First-principles data

Formula & Space group & Case & Theory & Remark & Result \\
\hline
o-hafnium oxide & Pca21, orthorhombic & defect pair of a substitutional silicon impurity at the hafnium site and a substitutional silicon impurity at the hafnium site, charge 0, C1 symmetry, local vibrational mode: the highest of 2 found about its light atoms, mostly of atoms other than the defect's Si and Si & HSE06 at r²SCAN's lattice & its lab check passed, but had no case like this & harmonic vibrational frequency (96-site supercell) 843 cm⁻¹ \\
SiHOC(CH3)(CHC(CH3)(O))* → acac* + SiH* on Mo(321) & - & acac: acetylacetonate & optB88-vdW//rev-vdW-DF2 & not checked against measurements & ΔE of reaction with adsorbates at infinite separation -0.65 eV \\
(100) surface of HfF4 & - & top Hf atom (originally bonded to 6 F) carrying 4 CH3 (the surface has 4 F fewer), A = 1.52 nm² per surface cell & r²SCAN+rVV10 & - & Bader charge of the Hf atom 2.51 e; Σq_Bader over the ligands -2.06 e; outward relaxation of the Hf atom 0.58 Å; smallest bond length linking the hafnium atom to the surface 2.06 Å; remaining back-bond count of the Hf atom to the surface 3 \\
silicon carbide & P63mc, hexagonal & glide on (0001) with slip vector 1/3[1-100], 6H, glide-set plane, in-plane biaxial strain ε∥ = −2% (compressive) & LDA on r²SCAN geometries & not checked against measurements & unstable stacking-fault energy, relaxed only along the normal 3362 mJ/m²; generalised stacking fault energy at complete slip, with relaxation restricted to the normal direction 3.2 mJ/m² \\
surface reaction CNH_ads → CN_ads + H_ads on RhAl(110), Al/Rh termination & - & - & rev-vdW-DF2 & - & breaking N-H bond distance at the TS 1.52 Å; magnitude of the imaginary vibrational wavenumber at the saddle point, slab kept rigid 945 cm⁻¹; net adsorbate charge at the transition state from Bader analysis -0.49 e; E_ZPE(TS) − E_ZPE(IS) -0.16 eV \\
aqueous half-reaction [Fe(C2H5NO2)(OH)(H2O)4]²⁺ + e⁻ ⇌ [Fe(C2H4NO2)(H2O)4]⁺ + H2O & - & ligand, in any protonation state: glycinate & ωB97M-V/SMD//B3LYP-D4 with no outer waters and a literature proton hydration energy & this method missed its lab check; the method's mean absolute error on like measurements is 0.49 V & standard half-cell reduction potential versus SHE 1.26 V \\
a 4-layer stack of InSe in AbbA CaaC BccB CbbC stacking & - & sites lettered from the bottom, anions in capitals & LDA & not checked against measurements & change in average atomic-site electrostatic potential from layer 1 to layer 2 (numbered from the bottom up) 33.0 mV; change in average atomic-site electrostatic potential from layer 2 to layer 3 (numbered from the bottom up) 10.9 mV; change in average atomic-site electrostatic potential from layer 3 to layer 4 (numbered from the bottom up) -23.5 mV \\
amorphous indium gallium zinc oxide (In:Ga:Zn = 1:2:1 in atomic ratio) with interstitial hydrogen & - & charge state +1, OH group bound to Ga (1.85 Å) and In (2.08 Å) through O, H···O distance to the next O 1.54 Å & r2SCAN & a learned potential made the glass; this method's wavenumbers just missed their lab check & harmonic wavenumber of the O–H stretching mode 2913 cm⁻¹; d(O–H) 1.003 Å; net charge on H by Bader partitioning 0.65 e \\